First-principles data

According to optB88-vdW//r²SCAN+rVV10, Ge2H6 adsorbed on Si(110), with one H on each top Si atom (1.25 nm² cell) (remark: not checked against measurements) has a molecular adsorption energy (negative if bound) of -0.35 eV.

At the rev-vdW-DF2//r²SCAN+rVV10 level, dimethylbis(methylcyclopentadienyl)hafnium adsorbed on a full inhibitor layer of acetylacetone (enol) (bound by Hacac + OH* → C5H7O2* + H2O; 3.3 per nm²) on amorphous HfO2 surface with an OH density of 6.7 nm⁻² (supercell area of 1.19 nm²) (remark: not checked against measurements; one patch of a glass that a learned potential made) shows a molecular adsorption energy (negative if bound) of -0.64 eV.

At the r²SCAN+rVV10 level, MoCl5 adsorbed on a full inhibitor layer of p-toluidine (bound by toluidine → C7H8N* + ½ H2; 5.6 per nm²), less one molecule per cell, on clean TiN(100) surface (supercell area of 1.78 nm²) (remark: not checked against measurements; the adsorbed precursor is ionized, so this holds only at about one per cell) shows a molecular adsorption energy (negative if bound) of -1.47 eV.

According to rev-vdW-DF2//r²SCAN+rVV10, MoF6 adsorbed on a full inhibitor layer of butanethiol (bound by BuSH → C4H9S* + ½ H2; 5.9 per nm²), less one molecule per cell, on clean Mo(110) surface (supercell area of 1.54 nm²) (remark: not checked against measurements) has a molecular adsorption energy (negative if bound) of -1.76 eV.

According to r²SCAN+rVV10, (cyclopentadienyl)tris(dimethylamido)hafnium adsorbed on a full inhibitor layer of octylphosphonic acid (bound by OctPO3H2 → PC8H18O3* + ½ H2; 5.4 per nm²) on clean W(110) surface (supercell area of 1.48 nm²) (remark: not checked against measurements) has a molecular adsorption energy (negative if bound) of -0.64 eV.

At the r²SCAN+rVV10 level, tricarbonyl(trimethylenemethane)ruthenium adsorbed on a full inhibitor layer of octylphosphonic acid (bound by OctPO3H2 + OH* → PC8H18O3* + H2O; 4.1 per nm²) on amorphous SiO2 surface with an OH density of 4.1 nm⁻² (supercell area of 1.45 nm²) (remark: not checked against measurements; one patch of a glass that a learned potential made; the slab has a lower form) shows a molecular adsorption energy (negative if bound) of -0.59 eV.

According to r²SCAN+rVV10, tricarbonyl(trimethylenemethane)ruthenium adsorbed on a full inhibitor layer of aniline (bound by aniline → C6H6N* + ½ H2; 3.7 per nm²), less one molecule per cell, on clean Cu(110) surface (supercell area of 1.08 nm²) (remark: not checked against measurements) has a molecular adsorption energy (negative if bound) of -0.80 eV.

At the HSE06-D3(BJ)//r²SCAN+rVV10 level, tricarbonyl(trimethylenemethane)ruthenium adsorbed on a full inhibitor layer of aniline (bound by aniline + OH* → C6H6N* + H2O; 3.3 per nm²), less one molecule per cell, on hydroxylated hexagonal La2O3(0001), with 10.0 OH per nm² (1.20 nm² cell) (remark: not checked against measurements; the slab has a lower form; the surface has many forms, and lower ones may exist) shows a molecular adsorption energy (negative if bound) of -0.88 eV.

At the rev-vdW-DF2//r²SCAN+rVV10 level, H2O adsorbed on a full inhibitor layer of 1-octanethiol (bound by OctSH → C8H17S* + ½ H2; 5.7 per nm²) on clean Ru(0001) surface (supercell area of 1.57 nm²) (remark: r2SCAN+rVV10 missed its lab check on layers' densities and losses) shows a molecular adsorption energy (negative if bound) of -0.19 eV.

At the rev-vdW-DF2//r²SCAN+rVV10 level, MoO2Cl2 adsorbed on a full inhibitor layer of (dimethylamino)trimethylsilane (bound by SiMe3(NMe2) → SiC5H14N* + ½ H2; 1.9 per nm²) on bare cubic TaN(100), distorted (supercell area of 1.54 nm²) (remark: not checked against measurements; its electronic state is in doubt; the ideal slab's distortion is peculiar to this cell) shows a molecular adsorption energy (negative if bound) of -5.10 eV.

According to rev-vdW-DF2//r²SCAN+rVV10, MoCl5 adsorbed on a full inhibitor layer of aniline (bound by aniline → aniline*; 1.3 per nm²), less one molecule per cell, on clean Ir(111) surface (supercell area of 1.59 nm²) (remark: not checked against measurements) has a molecular adsorption energy (negative if bound) of -3.68 eV.

According to rev-vdW-DF2//r²SCAN+rVV10, MoCl5 adsorbed on a full inhibitor layer of butanal (bound by butanal → C4H7O* + ½ H2; 6.1 per nm²) on bare Co(0001) (1.47 nm² cell) (remark: not checked against measurements; the adsorbed precursor is ionized, so this holds only at about one per cell) has a molecular adsorption energy (negative if bound) of -0.87 eV.

According to optB88-vdW//r²SCAN+rVV10, MoOCl4 adsorbed on H-covered Si0.5Ge0.5(100)-(2×1) in which both atoms of every dimer carry one H each (supercell area of 1.22 nm²) (remark: not checked against measurements; an electron probably moves on adsorption; one random arrangement of the alloy) has a molecular adsorption energy (negative if bound) of -1.04 eV.

At the r²SCAN+rVV10 level, bis(cyclopentadienyl)dihydridomolybdenum adsorbed on a full inhibitor layer of acetic acid (bound by AcOH + NH2* → C2H3O2* + NH3; 4.3 per nm²) on a-Si3N4 slab terminated by NH2 (4.3 nm⁻²) and NH (4.3 nm⁻²) (supercell area of 1.16 nm²) (remark: not checked against measurements; one patch of a glass that a learned potential made; the slab has a lower form) shows a molecular adsorption energy (negative if bound) of -0.84 eV.

According to ωB97M-V//r²SCAN+rVV10, tetrakis(dimethylamido)hafnium adsorbed on a full inhibitor layer of acetic acid (bound by AcOH + OH* → C2H3O2* + H2O; 4.5 per nm²) on hydroxylated m-ZrO2(-111) surface (4.5 bridging OH/nm²) (supercell area of 1.33 nm²) (remark: not checked against measurements) has a molecular adsorption energy (negative if bound) of -1.07 eV.

At the HSE06-D3(BJ)//r²SCAN+rVV10 level, bis(ethylbenzene)molybdenum adsorbed on wurtzite CoO(0001) with 5.7 bridging OH per nm² (a model of cobalt's native oxide) (1.40 nm² cell) (remark: not checked against measurements) shows a molecular adsorption energy (negative if bound) of -1.09 eV.